Formula	System	Functional	Remark	Site-projected moment of Zr (Hirshfeld scheme) [μ_B]	Total spin magnetic moment [μ_B]
single Zr atom on freestanding pristine monolayer 1T-HfSe2	at the transition state for passing through	r²SCAN+rVV10	the spin state depends on the k-mesh	0.54	0.0
Zr adatom on free-standing 1L 1H-MoTe2 with one top-face Te atom exchanged for O	where it lands from above	r²SCAN+rVV10	the spin state depends on the k-mesh	0.16	2